Computed values

r2SCAN+rVV10 run on AgHf2 [I4/mcm] finished: formation energy = 0.11 eV per atom
r²SCAN run on W5Li7O16 [Cm] finished: bulk modulus = 118 GPa
a learned potential, on slabs that it relaxed and DFT didn't run on InNdBaO4 [P21/c] finished: area-weighted surface energy of the Wulff shape (MLIP-relaxed slabs, no DFT relaxation) = 1.18 J/m^2, Wulff area fraction of the main facet family from slabs relaxed with a machine-learning potential but not with DFT = 21 %, equilibrium crystal shape (ECS) flatness (slabs relaxed by ML potential, not DFT) = 1.02, equilibrium morphology elongation (slabs optimised with an ML potential, not with DFT) = 1.007, sphericity of the equilibrium crystal shape from slabs relaxed with a machine-learning potential rather than DFT = 0.95
r2SCAN+rVV10 run on MnCuTe4 [P21/c] finished: minimum anti-site pair energy = 0.11 eV
derived from HSE06, and from the study of doping limits (r2SCAN+rVV10, against HSE06's band edges) run on zincblende CdSe finished: separation of the n-type and p-type Fermi-level pinning energies = 2.59 eV
the RPA on formation and cohesion (on r2SCAN's orbitals) run on Nb10C7 [C2/m] finished: formation energy in the random phase approximation = -0.63 eV per atom, RPA cohesive energy = 7.65 eV per atom
r²SCAN run on Cu7Pu2 [R-3m] finished: crystal density = 11.18 g/cm^3, energy above the convex hull of competing phases = 8 meV/atom, cohesive energy of the solid = 3.83 eV per atom, electronic density of states at the Fermi level N(EF) = 0.79 per eV per atom
r2SCAN+rVV10 run on Hg3Cd8OsSe12 [P1] finished: rigidity modulus = 13 GPa, Young's modulus of elasticity = 35 GPa
r²SCAN run on Ga17PdNb36C18 [P-6m2] finished: crystal density = 7.73 g/cm^3, energy above the convex hull of competing phases = 12 meV/atom, cohesive energy of the solid = 6.44 eV per atom, electronic density of states at the Fermi level N(EF) = 0.43 per eV per atom
the study of adsorption in HSE06+D4 (starting from r2SCAN's structures) run on triclinic FeVO4 [P-1], (01-1) surface, slab: large finished: adsorption energy of hydrogen from HSE06 with the D4 dispersion correction = -1.22 eV
r²SCAN run on SnMg2GeP4(110) surface [I-4] finished: γ_surf = 0.81 J/m^2
the study of a defect (r2SCAN+rVV10, against HSE06's band edges, with one trapped carrier's self-interaction removed) run on ZnCd4Te5 [R3m], substitutional Ge impurity at the Te site (GeTe) finished: defect formation energy for a midgap Fermi level, minimized over the allowed atomic chemical potentials = 1.94 eV
a learned potential, on slabs that it relaxed and DFT didn't run on Sc3CsTe4 [P63/mmc] finished: area-weighted surface energy of the Wulff shape (MLIP-relaxed slabs, no DFT relaxation) = 0.58 J/m^2, Wulff area fraction of the main facet family from slabs relaxed with a machine-learning potential but not with DFT = 31 %, equilibrium crystal shape (ECS) flatness (slabs relaxed by ML potential, not DFT) = 1.282, equilibrium morphology elongation (slabs optimised with an ML potential, not with DFT) = 1, sphericity of the equilibrium crystal shape from slabs relaxed with a machine-learning potential rather than DFT = 0.94
HSE run on Sr2BN2F [Pnma] finished: theoretical direct gap Eg^dir = 3.74 eV, theoretical band gap with SOC = 3.74 eV
r2SCAN+rVV10 run on NbAgCs2Se4 [Fddd] (remark: another defect is cheaper) finished: minimum anti-site pair energy = 2.37 eV
a hydrogen-like model (on r2SCAN+rVV10's band mass) run on CdHg3Te4 [P-43m], Cl interstitial (Cl_i) (remark: a hydrogen-like estimate) finished: donor CTL below the CB minimum = 0.00 eV, energy separation between the deepest defect level and the nearest band edge = 0.00 eV
r²SCAN run on Ga2MnCr3 [P4/mmm] finished: rigidity modulus = 57 GPa, Young's modulus of elasticity = 139 GPa
r²SCAN run on LiRbS2O7 [P-1] finished: formation energy = -1.80 eV per atom
HSE run on Ba3Zn3TeO14P2 [P321] finished: theoretical Eg = 5.05 eV
r²SCAN run on RhMgGe [P4/nmm] finished: bulk modulus = 107 GPa
r²SCAN run on K2HgGeTe4 [I-42m], neutral Te vacancy finished: vacancy-induced change in total magnetic moment = 0.00 μB
HSE run on (H3O)MgZr2(HSO4)(SO4)5·3H2O [P1] finished: theoretical Eg = 5.76 eV
HSE run on HgMg2Se3 [Cc] finished: volume per atom = 27.3 Å3/atom
r²SCAN run on Li2CdSnS4 [Pmn21] finished: bulk modulus = 39 GPa
DD-RSH-CAM with spin-orbit coupling run on Ag4TeS5 [P-1] finished: theoretical Eg^dir − Eg (DD-RSH-CAM) = 0.10 eV
r²SCAN run on CuRhDy [Imma] finished: bulk modulus = 134 GPa
r²SCAN run on Fe2Mn13 [P-421m] finished: average surface energy of the equilibrium crystal shape = 1.805 J/m^2, area fraction of the dominant facet family in the Wulff shape = 26 %, equilibrium morphology flatness = 1.05, elongation ratio of the Wulff shape = 1, sphericity Ψ of the equilibrium particle shape = 0.97, formation energy ΔEf for a 5 nm crystallite = 0.262 eV per atom
r2SCAN+rVV10 run on Zn2La4O(331) surface [Fd-3m] finished: γ_surf = 1.12 J/m^2
r²SCAN run on Zn3CdSe4 [P-43m], neutral Se vacancy defect (VSe) finished: vacancy-induced change in total magnetic moment = 0.00 μB
r²SCAN run on PtPb2O6 [Pnnm] finished: magnetization M = 0.00 μB/atom
GGA-PBEsol run on AlFe4Si3 [P4/mmm] finished: formation energy = -0.60 eV per atom
r2SCAN+rVV10 run on W17MnSe36 [Amm2] finished: theoretical Eg = 0.30 eV